Simulation summary

## amorphous InGaZnO4 of low density (5.53 g/cm³), O atom (of a hydroxyl; neighbours Zn at 1.91 Å (which has 4 O), Zn at 1.97 Å (3 O); H at 1.002 Å; 1.0 Å from the defect) at interstitial H (charge -1; as a hydroxyl; nearest metals Zn at 2.4 Å, Zn at 2.5 Å, Zn at 2.7 Å, In at 3.2 Å and Ga at 3.3 Å)
r2SCAN results
remark: not checked against measurements; a learned potential made the glass; it may ionize in a larger cell; metals trap two of the electrons, and in HSE06 such forms are almost never as stable as charge +1; includes a lasting rearrangement of the glass; without the cell's charged background, about 0.2 eV higher per unit of positive charge; with the core hole its sign may differ
initial-state chemical shift of the O 1s binding energy from its mean in the defect-free film: 0.10 eV
initial-state chemical shift of the O 1s XPS binding energy from the same atom's defect-free value: 0.41 eV

## dried amorphous SiO2, with strained, exposed Si and 1.4 free OH per nm², surface Si atom (bonded to 4 O, and to O of the adsorbate; 1.0 Å below the adsorbate-free surface's top heavy atom) beside intact adsorbed H2O, coverage 0.69 per nm²
r2SCAN+rVV10 results
remark: one small patch, and a learned potential made the glass; the surface is metastable, as it has a lower form; at best metastable, as a reacted form is lower
smallest bonded Si–O distance: 1.67 Å
largest bond length d(Si–O): 1.79 Å
interatomic distance of the Si-O bond (substrate to adsorbate): 1.81 Å

## W→Al substitution (W in place of Al) at the Σ3 (111)[1-10] symmetric tilt GB in CsCl-structure NiAl, solute coverage of one atom per 0.57 nm²
r2SCAN results
remark: not checked against measurements
Rice-Wang change in work of separation per solute atom, solute left in its as-cleaved position (negative if embrittling): 1.67 eV
change in work of separation per area, solute retained at the site exposed by cleavage: 0.47 J/m2
solute segregation energy to the free surface of NiAl, substitutional bulk reference, no migration to another surface site after cleavage (negative favours segregation): 0.96 eV

## MoSi2 in No. 139, free-standing 0.23 nm thick (110) film, 1 ML thick
PBEsol on rescaled r2SCAN geometries results
density of states at the Fermi level: 0.729 states/(eV atom)

## a parallel bilayer of InSe sliding from AbbA BccB to AbbA CaaC stacking, at -1% biaxial strain, sites lettered from the bottom, anions in capitals
LDA results
remark: the same calculation in r2SCAN+rVV10 missed its lab check
shear soliton width (Frenkel-Kontorova model): 3.40 nm

## amorphous HfO2 with 6.7 OH per 100 Å² of surface, reaction O-H* + Hf(MeCp)2Me2 → O-Hf(MeCp)2Me* + CH4 (Hf(MeCp)2Me2 = dimethylbis(methylcyclopentadienyl)hafnium) at a full inhibitor layer of butanethiol (bound by BuSH + OH* → C4H9S* + H2O; 3.3 per nm²), 1.19 nm² surface unit cell, gas-phase pressure of 10 Pa
transition-state theory on ωB97M-V//r2SCAN+rVV10 results
remark: not checked against measurements; a surface atom is drawn up, over an unknown barrier; an unconfirmed saddle; one patch of a glass that a learned potential made; with estimated vibrations
base-10 logarithm of the per-site net rate in s⁻¹ at 150 °C, assuming no competing reactions: -20.2
base-10 logarithm of the per-site net rate in s⁻¹ at 250 °C, assuming no competing reactions: -17.0
base-10 logarithm of the per-site net rate in s⁻¹ at 350 °C, assuming no competing reactions: -14.7

## reaction RuO(cod)* → Ru(cod)* + O* on Ru(0001), cod: 1,5-cyclooctadiene
rev-vdW-DF2 results
remark: this method missed its lab check
barrier height from the adsorbed reactant to the transition state: 0.27 eV

## (10-10) surface of GaN with one OH bonded to each outermost gallium atom and one H to each outermost nitrogen atom, etch step *Ga + *NH2 + HF(g) → *Ga-F + NH3(g) (HF turning NH2 into NH3; once the site has reacted with 1 HF), computational cell spanning 0.99 nm² in the surface plane
HSE06-D3(BJ)//r2SCAN+rVV10 results
remark: not checked against measurements
reactant adsorption energy (negative if bound): -0.70 eV
net energy change from isolated reactants to isolated products: 0.09 eV
ΔE_r for the most favorable site identified (isolated reactants → isolated products): -0.39 eV
final-state energy relative to the separated reactants (products still adsorbed): -0.49 eV

## beta-Si3N4 in No. 176, N vacancy paired with a C substitutional on N, charge +2, on the N site with 3 Si at 1.73 Å and the N site with 3 Si at 1.73 to 1.74 Å, atom: C with 3 Si at 1.68 to 1.78 Å, part of the defect
r2SCAN results
ground-state Bader charge of C: -2.68 e

## a-InZnO (In:Zn = 1:3), O atom (bonded to 1 In and 3 Zn; 2.72 Å from the defect) at an O vacancy (charge +2; the missing O was bonded to 4 Zn; nearest metals Zn at 2.4 Å, Zn at 2.5 Å, Zn at 2.5 Å, Zn at 2.6 Å and Zn at 2.8 Å)
LAK on r2SCAN geometries results
remark: such values missed their lab check; a learned potential made the glass
¹⁷O quadrupolar coupling constant C_Q: 1.34 MHz

## bare molybdenum(110), reaction Hf(NMe2)4 → C8H23HfN4* + H* (by C-H scission; Hf(NMe2)4 = tetrakis(dimethylamido)hafnium) at a full inhibitor layer of pyridine (bound by pyridine → C5H4N* + ½ H2; 4.6 per nm²), cell footprint 1.54 nm²
r2SCAN+rVV10 results
d(C–H) of the reacting pair at the TS: 1.79 Å
d(H–Mo) of the reacting pair at the TS: 2.02 Å
d(C–Mo) of the reacting pair at the TS: 3.85 Å

## clean Si(001)-2×1, band of the Si-H stretch of SiH bonded to three Si (one mode per cell) at the reacting site after the step AsH3(g) → AsH2* + H* (at the two atoms of one dimer (bare Si and bare Si)), 2.4 nm² cell
r2SCAN+rVV10 results
remark: the product may have lower forms
d_avg of the bonds involved in the stretching mode: 1.491 Å
longitudinal Cartesian force constant between the bonded atoms: 16.2 eV/Å²